Calculated properties

Formula & Symmetry & Method & Polycrystalline transverse sound velocity [km s⁻¹] & Debye temperature Θ$_D$ from the average sound velocity [K] \\
\hline
triclinic LiBaBiI$_5$Cl & P1 & SevenNet-l3i5 (machine-learned potential) & 1.080 & 102.7 \\
monoclinic ordered In$_{0.25}$Ga$_{0.75}$As$_{0.5}$Sb$_{0.5}$ & Cm & PET-OMat-S (machine-learned potential) & 2.298 & 248.9 \\
monoclinic La$_5$TlSe$_3$S & Cm & PET-MAD-S 1.6 (machine-learned potential) & 2.163 & 234.4 \\
monoclinic ordered Cd$_{0.6}$Zn$_{0.4}$Se$_{0.6}$Te$_{0.2}$S$_{0.2}$ & Cm & PET-OMat-S (machine-learned potential) & 1.909 & 210.6 \\
monoclinic ordered CdTe$_{0.25}$Se$_{0.5}$S$_{0.25}$ & Cm & Stillinger-Weber (force field) & 2.289 & 248.3 \\
monoclinic ordered Zr$_{0.5}$Ti$_{0.5}$Ag$_4$ & C2/m & SevenNet-l3i5 (machine-learned potential) & 1.719 & 219.5 \\
monoclinic Cu$_4$Hg$_2$PbGeS$_6$Se$_2$ & Cm & MACE-MPA-0 (machine-learned potential) & 1.679 & 199.3 \\
Ta2V4RhNi & Pm & r²SCAN & 3.098 & 425.3 \\
monoclinic ordered CuAl$_{0.25}$Ga$_{0.75}$Te$_2$ & C2 & SevenNet-0 (machine-learned potential) & 1.689 & 186.1 \\
rhombohedral ordered In$_{0.4}$Al$_{0.6}$P & R3m & GGA-PBEsol & 3.369 & 396.9 \\
monoclinic ordered ZrTe$_{0.5}$Se$_{1.5}$ & Cm & MACE-MPA-0 (machine-learned potential) & 2.056 & 241.3 \\
trigonal SrRuNiO$_6$ & P312 & GGA-PBEsol & 2.470 & 354.3 \\